When a (0001)-oriented film of Ge2 Ta1 (approximately 9 Å thick, with As on the outermost Ge sites) is calculated with PBEsol, the work function is 4.48 eV.

When a (100)-oriented film of Ge3 Mg2 O8 (approximately 10 Å thick, indexed in the unit cell of the ordered structure) is calculated with HSE06@PBE, the ionization potential (IP) is 6.91 eV.

We ran EAM (force field) on a (101̄0) slab of Fe2 Ni1 (P3̄m1) (3.5 Å slab) and found that its surface energy γ is 1.82 J/m2.

When a (101̄0) slab of hexagonal ZnTe (P6₃mc) (7.5 Å slab) is calculated with PBE, the surface energy γ is 0.21 J/m2. Experiment gives ZnTe (F-43m) a surface energy of 0.56 J/m² ((110) face, fracture energy, fracture experiments).

We ran r²SCAN on the point defect V_Ru⁰ (site 4 of 4) in Mo1 Ru7 (Cmm2) (32-site supercell) and found that its density of electronic states g(E) within roughly 0.4 eV on either side of the Fermi level is 0.907 states/eV per atom.

We ran PBE on the (110) surface of TaTiRu2 (P4/mmm) (4.4 Å film) and found that its work function is 4.29 eV.

We ran PET-OMat-S (machine-learned potential) on a (010) slab of Ge2 Si2 V1 W1 (Cmmm) (12.0 Å slab) and found that its surface energy γ is 1.59 J/m2.

We ran PET-OMat-S (machine-learned potential) on a (111) slab of B6 Y1 (Pm3̄m) (11.8 Å slab) and found that its surface energy γ is 1.43 J/m2.

We ran LDA on a (110) slab of C2 Ta1 Zr1 (P4/mmm) (6.9 Å slab) and found that its density of electronic states g(E) within roughly 0.2 eV on either side of the Fermi level is 0.282 states/eV per atom.

We ran LDA on the point defect P_Se in S3 Se1 Ti1 Zr1 (P3m1) (1 in every 4 substituted) (remark: doubtful: it includes the strain energy of another functional's geometry) and found that its substitution energy E_sub is 1.62 eV.

We ran r²SCAN on a (110) slab of L10 AuCu (P4/mmm) (12.3 Å slab) and found that its calculated band gap is 0.00 eV.

We ran LAK on a (010) slab of Cl1 Cs1 F1 H1 (Ima2) (6.9 Å slab) and found that its ionization potential (IP) is 7.19 eV.